tantalum carbide (Fm-3m, No. 225), O interstitial (O_i), in equilibrium with H2O and H2 at 1 bar each, compound phases excluded; r2SCAN+rVV10 on rescaled r2SCAN geometries (remark: not checked against measurements); base-10 logarithm of the solid solubility of oxygen at 100 °C in atoms per matrix atom: -59.1; base-10 logarithm of the solid solubility of oxygen at 400 °C in atoms per matrix atom: -33.6; base-10 logarithm of the solid solubility of oxygen at 800 °C in atoms per matrix atom: -21.6